According to r2SCAN shifted to the HSE06 gap, YSc3(BO3)4 [P-1, no. 2] has a lowest photon energy with direct absorption coefficient α_dir ≥ 1 μm⁻¹ of 6.38 eV, a calculated onset–gap separation (E_onset − E_gap) of 0.13 eV, a lowest photon energy with direct absorption coefficient α_dir ≥ 10 μm⁻¹ of 6.86 eV, a direct absorption coefficient at 589 nm of 0.00 per μm and an ideal solar cell efficiency for a 0.5 μm thick absorber with direct absorption only of 0.0 %.